DFT results

According to r2SCAN meta-GGA, Cd₂RhLi in Fm3̄m, no. 225 has a cell volume per atom of 16.5 Å^3/atom.

At the HSEsol level, defect chalcopyrite mercury gallium telluride in I4̄, no. 82 shows a cell volume per atom of 31.3 Å^3/atom.